DFT results

[DFT (PBEsol)] Na3LiCl4 in Pm-3m (remark: doubtful: the cell and its end members may not have kept one structure): energy of mixing from NaCl and LiCl in the Fm-3m structure = 24.63 meV/atom
[PBE+D3(BJ)] NaLiCl2 in P4/mmm: energy of mixing from NaCl and LiCl in the Fm-3m structure = 44.08 meV/atom
[rSCAN] NaLi3Cl4 in Pm-3m (remark: doubtful: it includes the strain energy of another functional's geometry): energy of mixing from NaCl and LiCl in the Fm-3m structure = 30.84 meV/atom